Relaxed structures from a DFT study of P substituting for Sc at the coincidence interface of Al3Sc(111) with N-terminated wurtzite AlN(000-1)

They can include metastable forms and reference structures, such as a clean host or a free molecule. Learned potentials proposed many of the starting structures, and made any amorphous part.

A slab (Al133N52PSc26, net moment 6.4 μB), relaxed in r2SCAN with the first 42 atoms held:
212
Lattice="11.5584 0 0 -5.7792 10.0099 0 0 0 37.7" pbc="T T F"
N 8.093 0.797 13.529
N -0.288 1.554 13.53
Al 9.463 2.091 13.466
N 9.018 3.924 13.533
N 5.02 0.044 13.587
N 2.839 2.342 13.647
N 5.932 3.157 13.574
N 0.586 4.606 13.583
N 3.678 5.422 13.57
N 6.767 6.238 13.65
N -1.651 6.96 13.588
N 1.432 7.695 13.643
N 4.521 8.515 13.576
N -3.883 9.276 13.588
Al 3.24 0.523 14.183
Al 6.345 1.363 14.18
Al 1.031 2.829 14.208
Al 4.173 3.673 14.19
Al 7.252 4.425 14.202
Al -1.172 5.153 14.186
Al 1.919 5.875 14.188
Al 4.947 6.727 14.184
Al -3.413 7.491 14.183
Al -0.34 8.261 14.179
Al 2.761 9.023 14.195
Al 5.872 9.765 14.184
Al -2.12 7.066 16.731
Al -3.563 9.593 16.725
Al -0.656 9.577 16.728
Al 6.552 2.018 16.8
Al 0.74 2.106 16.828
Sc 3.612 2.074 16.824
Al 5.075 4.538 16.765
Al 7.989 4.525 16.83
Al -0.712 4.599 16.801
Al 2.209 4.629 16.763
Sc 6.587 7.032 16.822
Sc 0.801 7.121 16.827
Al 3.72 7.064 16.758
Al 2.271 9.589 16.826
Al 5.16 9.605 16.795
Sc 9.444 2.069 16.915
N 3.24 0.551 6.542
N 4.124 3.631 6.534
N 1.892 5.927 6.54
N 5.008 6.716 6.501
N -3.433 7.481 6.542
N -0.328 8.248 6.52
N 6.351 1.312 6.553
N 0.998 2.846 6.59
N 7.237 4.399 6.554
N -1.214 5.17 6.566
N 2.786 9.017 6.559
N 5.895 9.795 6.616
Al 5.07 0.016 6.835
N 9.461 2.09 6.814
Al 0.518 4.604 6.85
Al -1.601 6.952 6.843
Al 4.616 8.488 6.845
Al 8.087 0.833 6.873
Al -0.296 1.562 6.86
Al 2.733 2.362 6.863
Al 5.918 3.053 6.857
Al 9.06 3.909 6.875
Al 3.721 5.473 6.853
Al 6.728 6.217 6.851
Al 1.394 7.744 6.859
Al -3.929 9.295 6.878
N 4.981 0.037 8.81
Al 9.452 2.083 8.833
N 2.843 2.329 8.798
N 5.895 3.166 8.797
N 0.59 4.684 8.816
N 3.657 5.402 8.799
N 6.806 6.215 8.793
N -1.682 6.985 8.814
N 1.465 7.715 8.797
N 4.523 8.494 8.816
N -3.842 9.263 8.815
N 8.104 0.757 8.889
N 8.976 3.917 8.888
N -0.308 1.581 8.966
Al 6.318 1.326 9.183
Al 1.042 2.874 9.185
Al -1.202 5.192 9.195
Al 5 6.709 9.203
Al -0.334 8.254 9.205
Al 5.893 9.766 9.172
Al 3.244 0.541 9.296
Al 4.125 3.63 9.287
Al 7.218 4.434 9.29
Al 1.899 5.936 9.291
Al -3.424 7.479 9.295
Al 2.779 8.988 9.296
N 6.309 1.343 11.149
N 3.227 0.55 11.217
N 1.07 2.87 11.162
N 4.128 3.632 11.204
N 7.208 4.443 11.202
N -1.182 5.19 11.159
N 1.904 5.94 11.21
N 5.007 6.704 11.169
N -3.436 7.474 11.218
N -0.317 8.253 11.18
N 2.762 8.981 11.209
N 5.908 9.738 11.151
Al 8.073 0.78 11.544
Al -0.274 1.557 11.458
N 9.448 2.096 11.456
Al 5.014 0.04 11.64
Al 9.009 3.947 11.551
Al 0.578 4.636 11.643
Al -1.644 6.965 11.643
Al 4.556 8.501 11.639
Al 2.809 2.349 11.678
Al 5.908 3.13 11.656
Al 3.682 5.429 11.652
Al 6.768 6.224 11.681
Al 1.436 7.714 11.679
Al -3.891 9.273 11.657
Sc 0.805 0.429 19.224
Al 3.676 0.389 19.166
Sc 6.568 0.366 19.22
Al 9.47 0.384 19.204
Al -0.662 2.932 19.206
Al 2.206 2.935 19.17
Al 5.12 2.895 19.15
Al 7.978 2.896 19.206
Sc -2.147 5.419 19.223
Al 0.766 5.408 19.151
Sc 3.669 5.409 19.228
Al 6.542 5.38 19.171
Al -3.549 7.926 19.168
Al -0.682 7.911 19.166
Al 2.255 7.909 19.171
Al 5.121 7.922 19.151
Sc -2.11 8.745 21.537
Al -0.654 1.237 21.569
Al 2.225 1.242 21.562
Al 5.115 1.233 21.552
Al 8.006 1.23 21.565
Al -2.113 3.745 21.568
Al 3.667 3.747 21.565
Sc 6.549 3.735 21.556
Sc 0.785 3.751 21.554
Al -3.564 6.242 21.559
Al -0.669 6.245 21.554
Al 2.234 6.241 21.564
Al 5.114 6.237 21.568
Al 0.785 8.739 21.554
Sc 3.679 8.736 21.552
Al -4.994 8.75 21.56
Al 0.782 2.07 23.929
Sc 3.667 2.081 23.925
Al 6.565 2.082 23.923
Sc 9.454 2.07 23.937
Al -0.655 4.564 23.931
Al 2.231 4.579 23.939
Al 5.112 4.578 23.936
Al 7.999 4.568 23.923
Al -2.11 7.072 23.898
Sc 0.794 7.075 23.927
Al 3.676 7.068 23.935
Sc 6.555 7.076 23.941
Al -3.556 9.581 23.907
Al -0.653 9.583 23.894
Al 2.241 9.58 23.928
Al 5.121 9.583 23.929
Al 3.688 0.401 26.236
Sc 6.583 0.414 26.238
Sc -2.114 5.4 26.243
Al -0.67 7.902 26.215
Sc 0.793 0.403 26.301
Al 9.467 0.423 26.33
Al -0.673 2.897 26.331
Al 2.228 2.901 26.319
Al 5.136 2.93 26.283
Al 8.01 2.915 26.332
Al 0.776 5.407 26.297
Sc 3.665 5.414 26.347
Al 6.558 5.391 26.313
Al -3.549 7.897 26.269
Al 2.233 7.91 26.311
Al 5.105 7.925 26.329
Al 5.118 1.257 28.514
Al 0.752 8.625 28.505
Sc -2.062 8.761 28.534
Al -0.685 6.246 28.587
Al 2.264 1.19 28.667
Al 8.11 1.332 28.705
Al -2.101 3.728 28.73
Sc 0.793 3.731 28.682
Al 3.672 3.752 28.744
Al -3.503 6.205 28.666
Al 5.09 6.239 28.737
Al -4.953 8.736 28.678
Sc 3.654 8.768 28.7
Sc 6.522 3.759 28.77
Al 2.187 6.208 28.806
Al -0.664 1.259 28.931
Al 6.502 0.274 30.651
P 1.756 8.028 30.756
Al -2.052 6.949 30.922
Al 1.051 1.83 31.044
Sc 3.961 1.899 30.961
Al 0.396 5.992 31.029
Sc 6.674 6.926 31.024
Al -3.471 9.455 30.991
Al 5.415 9.499 31.042
Al 2.286 4.26 31.247
Al 4.898 4.657 31.169
Al 3.906 7.151 31.216

A slab (Al133N52PSc26, net moment 6.4 μB), relaxed in r2SCAN with the first 42 atoms held:
212
Lattice="11.5584 0 0 -5.7792 10.0099 0 0 0 37.7" pbc="T T F"
N 8.093 0.797 13.529
N -0.288 1.554 13.53
Al 9.463 2.091 13.466
N 9.018 3.924 13.533
N 5.02 0.044 13.587
N 2.839 2.342 13.647
N 5.932 3.157 13.574
N 0.586 4.606 13.583
N 3.678 5.422 13.57
N 6.767 6.238 13.65
N -1.651 6.96 13.588
N 1.432 7.695 13.643
N 4.521 8.515 13.576
N -3.883 9.276 13.588
Al 3.24 0.523 14.183
Al 6.345 1.363 14.18
Al 1.031 2.829 14.208
Al 4.173 3.673 14.19
Al 7.252 4.425 14.202
Al -1.172 5.153 14.186
Al 1.919 5.875 14.188
Al 4.947 6.727 14.184
Al -3.413 7.491 14.183
Al -0.34 8.261 14.179
Al 2.761 9.023 14.195
Al 5.872 9.765 14.184
Al -2.12 7.066 16.731
Al -3.563 9.593 16.725
Al -0.656 9.577 16.728
Al 6.552 2.018 16.8
Al 0.74 2.106 16.828
Sc 3.612 2.074 16.824
Al 5.075 4.538 16.765
Al 7.989 4.525 16.83
Al -0.712 4.599 16.801
Al 2.209 4.629 16.763
Sc 6.587 7.032 16.822
Sc 0.801 7.121 16.827
Al 3.72 7.064 16.758
Al 2.271 9.589 16.826
Al 5.16 9.605 16.795
Sc 9.444 2.069 16.915
N 3.239 0.551 6.542
N 4.124 3.631 6.534
N 1.892 5.927 6.54
N 5.008 6.716 6.5
N -3.433 7.481 6.542
N -0.329 8.248 6.519
N 6.351 1.312 6.552
N 0.997 2.846 6.593
N 7.237 4.399 6.554
N -1.214 5.17 6.564
N 2.785 9.017 6.559
N 5.894 9.795 6.617
Al 5.069 0.016 6.835
N 9.461 2.09 6.814
Al 0.518 4.604 6.849
Al -1.602 6.952 6.842
Al 4.616 8.488 6.845
Al 8.087 0.833 6.873
Al -0.297 1.562 6.859
Al 2.733 2.362 6.863
Al 5.917 3.053 6.857
Al 9.06 3.91 6.875
Al 3.72 5.474 6.853
Al 6.728 6.217 6.851
Al 1.393 7.744 6.859
Al -3.929 9.295 6.878
N 4.981 0.037 8.81
Al 9.452 2.083 8.833
N 2.843 2.329 8.798
N 5.895 3.166 8.797
N 0.59 4.685 8.816
N 3.656 5.402 8.799
N 6.805 6.215 8.793
N -1.682 6.985 8.814
N 1.464 7.715 8.797
N 4.522 8.493 8.816
N -3.842 9.263 8.815
N 8.103 0.757 8.888
N 8.976 3.918 8.888
N -0.309 1.581 8.969
Al 6.318 1.326 9.183
Al 1.042 2.875 9.183
Al -1.202 5.193 9.196
Al 5 6.709 9.203
Al -0.335 8.254 9.206
Al 5.893 9.766 9.171
Al 3.244 0.541 9.295
Al 4.125 3.63 9.287
Al 7.218 4.434 9.289
Al 1.899 5.936 9.291
Al -3.425 7.479 9.295
Al 2.778 8.988 9.295
N 6.308 1.343 11.149
N 3.227 0.55 11.217
N 1.07 2.87 11.161
N 4.128 3.632 11.203
N 7.208 4.443 11.202
N -1.182 5.19 11.159
N 1.904 5.94 11.209
N 5.007 6.704 11.169
N -3.436 7.474 11.218
N -0.318 8.253 11.18
N 2.762 8.982 11.209
N 5.908 9.738 11.15
Al 8.073 0.78 11.544
Al -0.274 1.558 11.456
N 9.447 2.096 11.456
Al 5.014 0.041 11.64
Al 9.009 3.948 11.551
Al 0.578 4.636 11.643
Al -1.644 6.965 11.643
Al 4.556 8.501 11.638
Al 2.809 2.349 11.678
Al 5.908 3.131 11.656
Al 3.681 5.429 11.652
Al 6.768 6.224 11.68
Al 1.435 7.714 11.678
Al -3.892 9.273 11.656
Al 0.767 5.408 19.15
Al 5.122 7.923 19.149
Sc 0.807 0.429 19.224
Al 3.677 0.389 19.169
Sc 6.567 0.369 19.222
Al 9.471 0.385 19.201
Al -0.661 2.932 19.203
Al 2.208 2.934 19.172
Al 5.12 2.896 19.153
Al 7.976 2.897 19.205
Sc -2.146 5.42 19.222
Sc 3.669 5.408 19.225
Al 6.543 5.384 19.175
Al -3.546 7.927 19.167
Al -0.682 7.913 19.167
Al 2.256 7.91 19.168
Sc 0.781 3.754 21.547
Sc -2.109 8.744 21.549
Sc 3.679 8.737 21.543
Al -0.653 1.238 21.567
Al 2.229 1.243 21.567
Al 5.114 1.232 21.561
Al 8.002 1.231 21.569
Al -2.116 3.747 21.565
Al 3.667 3.742 21.566
Sc 6.549 3.736 21.56
Al -3.56 6.242 21.558
Al -0.67 6.247 21.55
Al 2.233 6.243 21.556
Al 5.115 6.237 21.563
Al -4.992 8.748 21.554
Al 0.784 8.743 21.553
Al 0.788 2.073 23.913
Sc 3.683 2.073 23.948
Al 6.561 2.087 23.947
Sc 9.447 2.081 23.934
Al -0.662 4.579 23.921
Al 2.241 4.58 23.916
Al 5.117 4.57 23.941
Al 8.005 4.575 23.929
Al -2.11 7.081 23.921
Sc 0.779 7.08 23.908
Al 3.678 7.073 23.916
Sc 6.568 7.068 23.926
Al -3.547 9.583 23.918
Al -0.657 9.587 23.914
Al 2.226 9.583 23.911
Al 5.129 9.582 23.904
Al 9.464 0.403 26.24
Sc 0.801 0.404 26.272
Al 3.682 0.39 26.305
Sc 6.566 0.414 26.271
Al -0.66 2.906 26.281
Al 2.244 2.906 26.288
Al 7.993 2.922 26.333
Sc -2.1 5.415 26.275
Al 0.793 5.427 26.253
Sc 3.668 5.414 26.299
Al 6.555 5.376 26.318
Al -3.555 7.907 26.296
Al -0.665 7.93 26.276
Al 2.208 7.919 26.261
Al 5.133 7.904 26.258
Al 5.121 2.895 26.39
Sc 0.804 3.771 28.543
Sc 3.684 8.762 28.531
Al 8.117 1.288 28.646
Al -3.575 6.234 28.647
Al -0.632 6.265 28.617
Al -5.009 8.773 28.641
Al 0.781 8.793 28.626
Al -0.649 1.258 28.67
Al -2.039 3.751 28.724
Al 5.098 6.242 28.677
Al 2.248 6.269 28.688
Sc -2.113 8.719 28.676
Al 2.3 1.282 28.789
Al 3.664 3.736 28.808
Sc 6.59 3.744 28.823
Al 5.138 1.207 28.887
P 6.794 1.859 30.605
Al 0.666 2.061 30.922
Al -2.185 6.702 30.895
Al 2.108 9.694 30.874
Al -0.467 4.593 31.019
Al 2.206 4.694 31.04
Sc 6.508 7.08 30.995
Sc 0.706 7.19 30.984
Al -3.783 9.637 30.972
Al 5.089 9.639 30.962
Al 4.875 4.756 31.089
Al 3.602 7.202 31.101
